First-principles data

Task: estimate the PBEsol result for Ta4Ru2N3 in C2/m, No. 12.
Answer: calculated band-gap energy 0.0 eV